First-principles data

gas-phase dissociation MoCp2Cl⁺ → MoCp2 + Cl⁺ | ωB97M-V//ωB97X-D3(BJ) (remark: not checked against measurements; a ground state's spin is unsure) | dissociation energy D_0 10.19 eV